Simulation summary

Sn(100)/monoclinic Ga2O3(100) by r2SCAN+rVV10 with HSE06 band edges (remark: this method failed a lab check: a barrier's change between two metals on one substrate) -> electron barrier 0.151 eV, hole barrier 4.02 eV
V3B4(001)/AlN(10-10) by r2SCAN+rVV10 with HSE06 band edges (remark: this method failed a lab check: a barrier's change between two metals on one substrate) -> electron barrier 2.72 eV, hole barrier 2.92 eV
P21/m Ir4Si5(001) on P-3m1 MgBr2(0001) by r2SCAN+rVV10 (remark: this method failed a lab check: work of separation) -> work of separation 0.228 J/m²
β-TeO3 by r2SCAN+rVV10 -> density 6.42 g/cm³, energy above competing phases -74 meV/atom, cohesive energy 3.78 eV/atom [observed: density 5.07 g/cm³]
β-MgPd3 by DFT-r2SCAN -> shear modulus 41 GPa, Young's modulus 113 GPa
Zr3P (space group Pnma), (010) surface by DFT-r2SCAN -> surface energy 1.88 J/m2
I41/amd Sn(110) on Fm-3m NaI(100) by r2SCAN+rVV10 (remark: this method failed a lab check: work of separation) -> work of separation 0.228 J/m²
SrHfO3(010)/GaAs(100) interface, coincidence cell 2 by r2SCAN+rVV10 -> work of separation 1.38 J/m², shortest distance across 1.88 Å, interface dipole -0.637 eV
Hf3InC2 MAX phase, partner: Cu(111) by r2SCAN+rVV10 -> work of adhesion to Cu(111) by r2SCAN+rVV10 4.19 J/m², wetting ratio with Cu(111) by r2SCAN+rVV10 1.13
P-3m1 Ta2C(0001) on P63mc GaN(10-10) by r2SCAN+rVV10 -> shortest distance across 2.10 Å, interface dipole 0.567 eV
NaCl(100)/Sr3P2O8(0001) interface by r2SCAN+rVV10 -> work of separation 0.437 J/m², shortest distance across 2.21 Å, interface dipole 1.30 eV
ZnO/Cd0.0625Zn0.9375O on Cd0.0625Zn0.9375O(10−10) by HSE06 + SOC -> electron barrier from the first layer into the second -0.165 eV, calculated first layer's gap 2.44 eV, calculated second layer's gap 2.29 eV